Computed values

Task: estimate the LAK result for Ca2HfNb3Ir4 (space group C222) (at 6 GPa).
Answer: density of states within about 0.2 eV of the Fermi energy 0.333 states/eV per atom

Task: estimate the PBEsol result for rhombohedral CrLa$_2$MgO$_6$ (space group R$\bar{3}$) (-1.6% biaxial strain in the (0001) plane).
Answer: density of states within about 0.2 eV of the Fermi energy 0.512 states/eV per atom, spin polarization ratio near the Fermi energy 100 %, maximum site-projected spin moment 1.845 μ_B, energy relative to the unstrained structure 6.474 meV per atom and mean biaxial stress (tension positive) -5.481 GPa

Q: What does optPBE-vdW give for hexagonal FeTi$_3$ (space group P6$_3$/mmc)?
A: The density of states within about 0.2 eV of the Fermi energy is 1.365 states/eV per atom.

Q: What does r2SCAN give for NiAs-type TiSe?
A: The density of states within about 0.2 eV of the Fermi energy is 0.624 states/eV per atom and the average band velocity magnitude at E$_F$ is 2.374 10⁵ m/s.

Q: What does r2SCAN give for Cr2PtB2 (space group Immm) (remark: not the ground state; doubtful)?
A: The density of states within about 0.2 eV of the Fermi energy is 0.652 states/eV per atom.

Task: estimate the optPBE-vdW result for Ba2IrPtIn4 (space group Amm2) (+2% uniaxial strain along [010], other dimensions held) (remark: doubtful).
Answer: density of states within about 0.2 eV of the Fermi energy 0.423 states/eV per atom

Q: What does PBEsol give for CoNi3Se4 (space group P-43m) (-1% biaxial strain in the (110) plane)?
A: The density of states within about 0.2 eV of the Fermi energy is 0.771 states/eV per atom, the spin polarization ratio near the Fermi energy is 30.15 %, the maximum site-projected spin moment is 0.985 μ_B, the orbital contribution to the magnetic moment of the most magnetic element is 0.037 μ_B, the energy relative to the unstrained structure is 0.905 meV per atom and the mean biaxial stress (tension positive) is -0.759 GPa.

Task: estimate the LDA result for rhombohedral Y$_2$TeS (space group R$\bar{3}$m).
Answer: density of states within about 0.2 eV of the Fermi energy 0.344 states/eV per atom, average band velocity magnitude at E$_F$ 3.946 10⁵ m/s and energy difference ΔE with respect to the P63/mmc phase 45.23 meV per atom

Q: What does SCAN give for hexagonal RuZr$_6$Si$_2$ (space group P$\bar{6}$2m) (on the lattice of Zr6RuGa2)?
A: The density of states within about 0.2 eV of the Fermi energy is 0.980 states/eV per atom.

Task: estimate the r2SCAN result for rhombohedral Zn$_2$Sn$_3$Te$_5$ (space group R$\bar{3}$m).
Answer: density of states within about 0.2 eV of the Fermi energy 0.142 states/eV per atom

Task: estimate the SOGGA result for Hf2Co2Zn (space group Immm).
Answer: density of states within about 0.2 eV of the Fermi energy 0.843 states/eV per atom

Q: What does LDA give for trigonal Ni$_2$ZrLaGe$_2$ (space group P$\bar{3}$m1)?
A: The density of states within about 0.2 eV of the Fermi energy is 0.605 states/eV per atom.